First-principles data

1. the reaction Si2Cl6* → 2 SiCl3* on Ni/Si-terminated NiSi(111): harmonic transition-state theory on optB88-vdW//rev-vdW-DF2 (remark: the same calculation in rev-vdW-DF2 missed its lab check on barriers; only an estimate, as no saddle converged) log₁₀ of the forward rate constant kf (s⁻¹) at 200 °C 4.3, log₁₀ of the forward rate constant kf (s⁻¹) at 300 °C 5.8, log₁₀ of the forward rate constant kf (s⁻¹) at 400 °C 6.7, 300 °C reverse rate constant per site at unit coverages, log10(k/s⁻¹) -9.5, reactive sticking coefficient at 300 °C (log10) -5.4
2. the reaction CCOH* → CCO* + H* on Ir(211): harmonic transition-state theory on optB88-vdW//rev-vdW-DF2 (remark: the same calculation in rev-vdW-DF2 missed its lab check on barriers) log₁₀ of the forward rate constant kf (s⁻¹) at 200 °C 3.0, log₁₀ of the forward rate constant kf (s⁻¹) at 300 °C 4.8, log₁₀ of the forward rate constant kf (s⁻¹) at 400 °C 6.0, 300 °C reverse rate constant per site at unit coverages, log10(k/s⁻¹) 1.9
3. dissociation of adsorbed HCl into adsorbed Cl and H on the Ni-terminated δ-Ni2Si(100) surface (lattice parameters b < a < c): harmonic transition-state theory on r2SCAN+rVV10//rev-vdW-DF2 (remark: the same calculation in rev-vdW-DF2 missed its lab check on barriers; the saddle is mainly another motion than the bond's breaking) log₁₀ of the forward rate constant kf (s⁻¹) at 200 °C 12.5, log₁₀ of the forward rate constant kf (s⁻¹) at 300 °C 12.6, log₁₀ of the forward rate constant kf (s⁻¹) at 400 °C 12.6, 300 °C reverse rate constant per site at unit coverages, log10(k/s⁻¹) 3.4, reactive sticking coefficient at 300 °C (log10) 0.0
4. elementary step SiClN(CH3)2* → SiN(CH3)2* + Cl* on the Ru/Si-terminated (110) surface of RuSi in the CsCl structure type: harmonic transition-state theory on rev-vdW-DF2 (remark: this method missed its lab check on barriers) log₁₀ of the forward rate constant kf (s⁻¹) at 200 °C 6.0, log₁₀ of the forward rate constant kf (s⁻¹) at 300 °C 7.5, log₁₀ of the forward rate constant kf (s⁻¹) at 400 °C 8.5, 300 °C reverse rate constant per site at unit coverages, log10(k/s⁻¹) 10.5
5. MoO(OH)Cl2* → MoOCl2* + OH* on Mo(110): harmonic transition-state theory on optB88-vdW//rev-vdW-DF2 (remark: the same calculation in rev-vdW-DF2 missed its lab check on barriers; the saddle has no imaginary mode on a rigid slab; further bonds break past the saddle) log₁₀ of the forward rate constant kf (s⁻¹) at 200 °C 8.3, log₁₀ of the forward rate constant kf (s⁻¹) at 300 °C 9.1, log₁₀ of the forward rate constant kf (s⁻¹) at 400 °C 9.7, 300 °C reverse rate constant per site at unit coverages, log10(k/s⁻¹) 6.3
6. the reaction Ru(cod)(CO)3* + O* → Ru(cod)(CO)2* + CO2* on Ru(0001), cod: 1,5-cyclooctadiene: harmonic transition-state theory on r2SCAN+rVV10//rev-vdW-DF2 (remark: the same calculation in rev-vdW-DF2 missed its lab check on barriers; a ligand is bound by another atom than usual; only an estimate, as no saddle converged) 200 °C forward rate constant per site at unit coverages, log10(k/s⁻¹) -8.8, 300 °C forward rate constant per site at unit coverages, log10(k/s⁻¹) -4.8, 400 °C forward rate constant per site at unit coverages, log10(k/s⁻¹) -2.0
7. reaction CH3NCH2* + O* → CH3NCH* + OH* on the Cu(111) surface: harmonic transition-state theory on r2SCAN+rVV10//rev-vdW-DF2 (remark: the same calculation in rev-vdW-DF2 missed its lab check on barriers; a lower minimum lies just before the saddle) 200 °C forward rate constant per site at unit coverages, log10(k/s⁻¹) 5.9, 300 °C forward rate constant per site at unit coverages, log10(k/s⁻¹) 7.0, 400 °C forward rate constant per site at unit coverages, log10(k/s⁻¹) 7.8
8. elementary step CH2C(C)CH2* → CH2CCH2* + C* on Al-terminated θ-phase CuAl2(001): harmonic transition-state theory on RPBE//rev-vdW-DF2 (remark: the surface itself rearranges; the saddle has no imaginary mode on a rigid slab; a much lower path may exist) log₁₀ of the forward rate constant kf (s⁻¹) at 200 °C -7.2, log₁₀ of the forward rate constant kf (s⁻¹) at 300 °C -3.7, log₁₀ of the forward rate constant kf (s⁻¹) at 400 °C -1.1